Simulation summary

monoclinic CaAg2Cu9 in C2/m, #12, neutral missing Ag atom (VAg), calculated in a cell of 36 atoms
functional: PBEsol
N(E) within ~0.4 eV of E_F: 0.334 states/eV per atom

Ti2W in P21/m
functional: r2SCAN
formation energy per atom: 0.03 eV per atom

LaAl2Ge2, (11-20) film, about 8 Å thick, with Y for the outermost La
functional: LDA
calculated energy gap: 0.00 eV

hexagonal MgYAl in P-62m, #189, (10-10) surface plane, thickness t = 6.3 Å
functional: LDA
remark: doubtful: it includes the strain energy of another functional's geometry
surface energy per unit area: 1.45 J/m^2

Ti3TaCu2 in P4/mmm
functional: HSE06
calculated energy gap: 0.00 eV

Y2Sc3In3N8 in Cmm2
functional: LDA
calculated maximum gap around the Fermi energy: 1.223 eV
calculated energy gap between occupied and unoccupied states: 1.223 eV

monoclinic Tl5Cl3Br2 in C2/m, #12
functional: PET-OMat-S (machine-learned potential)
bulk modulus K: 14 GPa

Pd13Si2 in P-1, Bi substituting for Si, 1 in 4
functional: PBEsol
substitution energy E_sub: 1.83 eV

GaAl3P2As2 in P3m1, (11-20) surface, 3.9 Å film
functional: r2SCAN+rVV10
IP: 6.01 eV

monoclinic HfTeSe4 in C2/m, #12, freestanding sheet, 2L
functional: LDA
reciprocal of the direction-averaged inverse hole effective mass: 0.204 m_0

Ir6NiGa5, film, in (001) orientation,, ≈13-Å-thick layer, film plane {110} in the underlying cubic frame, outermost Ga exchanged for In
functional: HSE06
N(E) within ~0.2 eV of E_F: 0.226 states/eV per atom
spin polarization near the Fermi level: 8.78 %
largest atomic spin magnetic moment: 1.258 μ_B

orthorhombic MgHfPt2Bi2 in Fdd2, #43, neutral Mg on the Pt site (MgPt), calculated in a cell of 24 atoms
functional: PBEsol
N(E) within ~0.4 eV of E_F: 0.299 states/eV per atom